First-principles data

compound  symmetry  case  theory  remark  result
Langmuir–Hinshelwood reaction PtCl2(CO)2* + H* → PtCl(CO)2* + HCl* on the Si termination of PtSi(011) (axis convention b < a < c)  -  -  harmonic transition-state theory on rev-vdW-DF2  this method missed its lab check on barriers; a pose with a barely broken bond is lower; further bonds break past the saddle  log10 of the forward rate constant in s⁻¹ (200 °C, per site at unit coverages) 5.1; log10 of the forward rate constant in s⁻¹ (300 °C, per site at unit coverages) 6.5; log10 of the forward rate constant in s⁻¹ (400 °C, per site at unit coverages) 7.6
one additional Mg atom in a densified amorphous SiO2 network  -  lowest-energy site per supercell, averaged over supercells  r2SCAN+rVV10 on r2SCAN geometries  not checked against measurements; the glass is a bond-switching model  transition level above valence band (+2/0) 3.65 eV
SiH(CH3)2 adsorbed on the Mo(110) surface  -  -  rev-vdW-DF2  -  shortest bond from adsorbate Si to surface Mo 2.58 Å; shortest bond from adsorbate H to surface Mo 1.90 Å; shortest bond from adsorbate C to surface Mo 2.68 Å; longest C-Si bond length within the adsorbate 1.92 Å; Si-H bond length within the adsorbate 1.66 Å
SiHCl* → SiH* + Cl* on Rh(111)  -  -  RPBE//rev-vdW-DF2  -  activation barrier from the adsorbed reactant 0.15 eV
Hf0.5Zr0.5O2 (Pca2₁) doped with Ce at 6.25% of the cation sublattice  -  Hf15Zr15Ce2O64 SQS (one configuration), (111) film, in-plane strain +1% biaxial, single domain, long axis labelled 1, polarization axis labelled 3 with its sense taken from the fluorite parent  PBEsol  not checked against measurements  piezoelectric constant e33 -1.38 C/m²; piezoelectric constant e31 -1.79 C/m²; piezoelectric constant e32 -1.61 C/m²; piezoelectric constant e15 -0.26 C/m²; piezoelectric constant e24 0.73 C/m²
the gas-phase dissociative ionization e⁻ + SiCl2(OH2) → SiCl2⁺ + H2O + 2 e⁻  -  -  r2SCAN-D4//ωB97X-D3(BJ)  not checked against measurements  thermochemical threshold energy at 0 K 9.82 eV
the gas-phase reaction Hf(N(CH3)2)3Cp + SiH(NH2)3 → HfH(N(CH3)2)2Cp + Si(NH2)3(N(CH3)2)  -  second reactant: a molecular model of a hydride on nitride; surface modeled: silicon nitride  transition-state theory with Eckart tunneling on r2SCAN-D4//ωB97X-D3(BJ)  not checked against measurements  log10 of the rate constant in cm³ molecule⁻¹ s⁻¹ (100 °C, high-pressure limit) -23.2; log10 of the rate constant in cm³ molecule⁻¹ s⁻¹ (200 °C, high-pressure limit) -22.1; log10 of the rate constant in cm³ molecule⁻¹ s⁻¹ (300 °C, high-pressure limit) -21.3; log10 of the rate constant in cm³ molecule⁻¹ s⁻¹ (400 °C, high-pressure limit) -20.8
clean TiN(100)  -  reaction RuO4 → RuO3* + O* at a full inhibitor layer of acetylacetone (enol) (bound by Hacac → C5H7O2* + ½ H2; 3.4 per nm²), less one molecule per cell,, lateral cell area 1.78 nm², under 10 Pa of gas  transition-state theory on r2SCAN+rVV10  not checked against measurements; from a constrained structure, not a true saddle; other bonds change too; with estimated vibrations  log10 of the reverse rate constant in s⁻¹ (250 °C) 7.9
ZnO  P6_3mc  wurtzite-type, stretched along [2-1-10] with transverse and shear stresses relaxed to zero  PBEsol  -  true tensile stress (at 15% tensile strain) 15.2 GPa; true tensile stress (at 17.5% tensile strain) 16.1 GPa; true tensile stress (at 20% tensile strain) 15.6 GPa
(2×2)-O_fcc/Ir(111) at θ_O = 0.25  -  Si atom (bonded to N and 3 C) of intact adsorbed SiMe3(NMe2), adsorption density 0.98 nm⁻²  r2SCAN ΔSCF on r2SCAN+rVV10 geometries  not checked against measurements; at best metastable, as a reacted form is lower; the hole is probably overscreened in this small cell  core-level Si 2p3/2 binding-energy shift (relative to Si bonded to N and 3 C in gaseous SiMe3(NMe2), after adding the adsorbate-free surface's work function) 0.26 eV; final-state (screening) part of the Si 2p3/2 shift (relative to Si bonded to N and 3 C in gaseous SiMe3(NMe2), after adding the adsorbate-free surface's work function) -1.52 eV
(101)-oriented α-cristobalite SiO2 capped with 4.9 OCH3 per nm² of surface  -  aniline adsorbed, cell footprint 1.63 nm²  optB88-vdW//r2SCAN+rVV10  not checked against measurements  molecular adsorption energy (negative if bound) -0.74 eV
Sc-doped tetragonal (P42/nmc) ZrO2 with Sc on 12.5% of cation sites and compensating vacancies on 3.12% of O sites  -  zero pressure, one Zr28Sc4O62 SQS  r2SCAN+rVV10  -  effective coordination number of Sc 6.3; mean bond length of Sc 2.153 Å; effective coordination number of Zr 6.9; mean bond length of Zr 2.159 Å; effective coordination number of O 3.5; mean bond length of O 2.159 Å
amorphous form of InGaZnO4  -  H atom (neighbours Ga at 1.61 Å (which has 3 O), Zn at 1.94 Å (4 O); nearest O at 2.64 and 2.75 Å) at an O vacancy holding one H (charge +1; as H on metal; the missing O was bonded to 1 In, 1 Ga and 2 Zn; nearest metals Ga at 1.9 Å, Zn at 2.3 Å, Zn at 2.4 Å, In at 2.5 Å and Zn at 3.2 Å)  LAK on r2SCAN geometries  such values missed their lab check, which had only other elements; a learned potential made the glass  quadrupole coupling C_Q of ²H 0.072 MHz; field-gradient asymmetry η 0.18
C  Fd-3m  ordered alloy with tin at a site fraction x = 1/16 on the carbon sublattice, neutral C15Sn supercell, space group F-43m, uniaxial tension along [111], all other stress components relaxed  PBEsol  not checked against measurements; earlier instabilities weren't tested  ideal tensile strength (first peak of the true stress) 18.5 GPa; engineering tensile strain at the peak stress 5.5 %
gaseous Co(OMe)  -  name: methoxocobalt  ωB97X-D3(BJ)  a ground state's spin is unsure  Co-O distance 1.772 Å
amorphous oxide with a metal composition of In:Ga:Zn = 1:2:1  -  O atom (neighbours Ga at 1.85 Å (which has 4 O), Zn at 1.95 Å (4 O), In at 2.09 Å (4 O); 3.35 Å from the defect) at an O vacancy (charge 0; the missing O was bonded to 1 In, 2 Ga and 1 Zn; nearest metals Ga at 1.6 Å, In at 1.6 Å, Zn at 1.9 Å, Ga at 3.2 Å and Ga at 3.2 Å)  LAK on r2SCAN geometries  such values missed their lab check; a learned potential made the glass; includes a lasting rearrangement of the glass  quadrupole coupling C_Q of ¹⁷O 4.74 MHz; field-gradient asymmetry η 0.44
Si3H8* → SiH3SiHSiH3* + H* step on the Ni-terminated δ-Ni2Si(100) slab (axes b < a < c)  -  -  r2SCAN+rVV10//rev-vdW-DF2  the same calculation in rev-vdW-DF2 missed its lab check; the barrier may be too low, as DFT didn't follow the whole path; it probably has a faster way to split  energy of the transition state relative to the gas-phase reactant -3.42 eV
the gas-phase reaction InMe2(OMe) → InHMe2 + HCHO  -  -  transition-state theory on CCSD(T)//PBE0-D3(BJ)  not checked against measurements; the saddle lies below the separated products  log10 of the high-pressure rate constant in s⁻¹ (200 °C) -1.5; log10 of the high-pressure rate constant in s⁻¹ (300 °C) 1.1; log10 of the high-pressure rate constant in s⁻¹ (400 °C) 2.9
cleavage of the Si–Sn bond by aqueous F⁻ in the SiH3-SnH3 cluster model of SiGeSn  -  3 additional explicit H₂O, etchant at 1 mol L⁻¹, associative reaction path  ωB97M-V/SMD//B3LYP-D4  this method missed its lab check  Gibbs energy of the reactant complex relative to the separated reactants (25 °C) 32.0 kJ/mol; Gibbs energy of the first transition state relative to the separated reactants (Si-F forms, 25 °C) 58.0 kJ/mol; Gibbs energy of the first intermediate relative to the separated reactants (adduct, 25 °C) 29.4 kJ/mol; Gibbs energy of the second intermediate relative to the separated reactants (with the bond broken and a new group on the center, 25 °C) 30.1 kJ/mol; Gibbs energy of the third intermediate relative to the separated reactants (with the bond broken and a new group on the center, 25 °C) 23.2 kJ/mol; Gibbs energy of the fourth transition state relative to the separated reactants (H transfer, 25 °C) 61.8 kJ/mol
dissociative ionization of gaseous RuCl(CO) to RuCl⁺ + CO + 2e⁻ by electron impact  -  -  ωB97M-V//ωB97X-D3(BJ)  not checked against measurements; a ground state's spin is unsure  thermochemical threshold energy at 0 K 9.84 eV
adsorbed CF on unpassivated Ge(100) with a p(2×2) buckled-dimer reconstruction  -  coverage 0.78 per nm², reacted: its C on 2 Ge, inserted into a surface bond, and in the surface 1 Ge-Ge bond opened  RPBE-D3//r2SCAN+rVV10  the same calculation in r2SCAN+rVV10 missed its lab check; other products may be lower  reactive adsorption energy from the gas (negative if exothermic) -2.56 eV
bare Pt(111) slab  -  one impact of a neutral 14.3 eV Xe atom, incidence angle 45° from the surface normal, impact parameters 0.44 and 1.89 Å to two top-layer Pt atoms, slab at 0 K, depth measured from the topmost host atom, positive inward  r2SCAN molecular dynamics  one trajectory, not a mean  kinetic energy of the projectile (at 91.1 fs) 6.06 eV; kinetic energy of the projectile (at 95.2 fs) 4.51 eV; kinetic energy of the projectile (at 142.1 fs) 5.38 eV; kinetic energy of the projectile (at 165.1 fs) 5.49 eV; kinetic energy of the projectile (at 188 fs) 5.49 eV; kinetic energy of the projectile (at 233.9 fs) 5.42 eV
a-Al2O3/a-SiO2 stack  -  Al atom (bonded to 1 F at 1.74 Å, 3 O at 1.76 to 2.09 Å and 1 Si at 2.40 Å; bonded to the added F; 2.2 Å into the amorphous Al2O3 from the interface) at an O vacancy with added F (charge -1; 1.1 Å into the amorphous Al2O3 from the interface) in a stack  r2SCAN ΔSCF on HSE06 geometries  atoms' shifts narrowly missed their lab check; one small model of the interface; atoms move off their sites; the frozen core made Al's shifts 12% off in test molecules  core-level Al 2p binding-energy shift (relative to the mean line inside the amorphous Al2O3 without the defect) -1.35 eV
wurtzite-structure ZnO with 16.7% of its cation sites occupied by Sr  -  zero stress, one Zn40Sr8O48 special quasirandom structure (SQS), single-domain  r2SCAN+rVV10  not checked against measurements  piezoelectric constant e33 1.35 C/m²; piezoelectric constant e31 -0.66 C/m²; piezoelectric constant e15 -0.51 C/m²; piezoelectric constant e31,f of a clamped film -1.49 C/m²
W on Si's site in free-standing monolayer WSi2N4  -  -  rev-vdW-DF2  not checked against measurements  formation energy when neutral (from bcc W and diamond-structure Si) 5.13 eV
freestanding Hf0.5Zr0.5O2 membrane with (101) faces and 8 cation layers, derived from the polar oIII polymorph (Pca2_1)  -  c-axis polarization, alternating hafnium and zirconium planes, H2O uptake of 3 per 37 Å² per side  one-shot HSE06 on r2SCAN+rVV10 orbitals and geometries  not checked against measurements; it may have no barrier to the lower form; sensitive to the arrangement of H; only metastable  change in ionisation energy from the bare film (from the bulk band edge, mean of both faces) -0.63 eV
a single Ti adatom on bare β-Mo2N(001)  -  unreacted with the surface  PBEsol  the same calculation in r2SCAN+rVV10 missed its lab check  binding energy against the free atom (positive if bound) 5.14 eV
amorphous SiC:H with a hydrogen content of 42 at.% (simulation cell Si40C44H60)  -  one H2O molecule, TS structure, migration bottleneck in one model cell, d(center–nearest atom) = 1.4 Å in the pristine glass, shortest contact r(H···H) = 1.45 Å  r2SCAN+rVV10  the glass is a bond-switching model  harmonic wavenumber of the guest with the glass held still (highest mode) 3760 cm-1; harmonic wavenumber of the guest with the glass held still (2nd highest mode) 3540 cm-1; harmonic wavenumber of the guest with the glass held still (3rd highest mode) 1550 cm-1; harmonic wavenumber of the guest with the glass held still (4th highest mode) 500 cm-1; harmonic wavenumber of the guest with the glass held still (5th highest mode) 430 cm-1; harmonic wavenumber of the guest with the glass held still (6th highest mode) 270 cm-1
clean mixed-dimer InP(001)-(2×4) surface  -  reaction GaCl3(g) → GaCl2* + Cl* (dissociative adsorption; GaCl2 goes to the P atom and Cl to the In atom) at the two atoms of one dimer (bare In and bare P), cell cross-section 2.77 nm² parallel to the surface  transition-state theory on r2SCAN+rVV10  this method missed its lab check on barriers; the saddle may be that of another motion  log10 of the rate constant of crossing the barrier in s⁻¹ (from the adsorbed state, 400 °C) 9.8; log10 of the rate constant of crossing the barrier in s⁻¹ (from the adsorbed state, 550 °C) 10.4; log10 of the rate constant of crossing the barrier in s⁻¹ (from the adsorbed state, 700 °C) 10.8
wz-Al0.75Sc0.25N:Ca,Zr with 2.08% Ca and 2.08% Zr as percentages of all cation sites  -  zero pressure, one Al34Sc12ZrCaN48 SQS  r2SCAN+rVV10  -  effective coordination number of Al 4.0; mean bond length of Al 1.904 Å; effective coordination number of Sc 4.0; mean bond length of Sc 2.077 Å; effective coordination number of Ca 4.0; mean bond length of Ca 2.236 Å
gas-phase reaction SeH(tBu) → SeH + tBu  -  -  a collision-limit estimate on ωB97M(2)//PBE0-D3(BJ)  not checked against measurements  log10 of an upper bound on the high-pressure rate constant in s⁻¹ (200 °C) -10.2; log10 of an upper bound on the high-pressure rate constant in s⁻¹ (300 °C) -5.3; log10 of an upper bound on the high-pressure rate constant in s⁻¹ (400 °C) -1.8
the gas-phase reaction BCl2(NiPr2) → BCl2(NHiPr) + propene  -  -  ωB97M-V//PBE0-D3(BJ)  not checked against measurements  activation enthalpy at 298 K (one step) 311.4 kJ/mol; Gibbs energy of activation at 298 K and 1 bar (one step) 305 kJ/mol; Gibbs energy of activation at 500 K and 1 bar (one step) 301 kJ/mol; Gibbs energy of activation at 700 K and 1 bar (one step) 298 kJ/mol